{"compound": "NiIr2Ge", "space_group": "Fmmm, No. 69", "method": "r²SCAN", "elastic constant (C44) [GPa]": 119, "elastic constant (C55) [GPa]": 115, "elastic constant (C66) [GPa]": 110}
{"compound": "CuCo4Ta", "space_group": "F-43m, No. 216", "method": "r²SCAN", "elastic constant (C11) [GPa]": 262, "elastic constant (C12) [GPa]": 172, "elastic constant (C44) [GPa]": 76.2}
{"compound": "IrLa4S3", "space_group": "I4/mmm, No. 139", "method": "r2SCAN+rVV10", "elastic constant (C11) [GPa]": 113, "elastic constant (C12) [GPa]": 28.5, "elastic constant (C13) [GPa]": 52.4, "elastic constant (C33) [GPa]": 175, "elastic constant (C44) [GPa]": 26.7, "elastic constant (C66) [GPa]": 29.3}
{"compound": "Sc6As2Se3S", "space_group": "C2/m, No. 12", "method": "r²SCAN", "elastic constant (C11) [GPa]": 195, "elastic constant (C12) [GPa]": 34.0, "elastic constant (C13) [GPa]": 38.8, "elastic constant (C22) [GPa]": 164, "elastic constant (C23) [GPa]": 74.1, "elastic constant (C33) [GPa]": 157}